First-principles data

Crystal & Space group & Functional & Remark & top zone-centre optical mode [cm^-1] \\
\hline
LaSiTe3 & P-31m, No. 162 & MACE-MPA-0+D3(BJ) (machine-learned potential) & without LO-TO splitting & 482 \\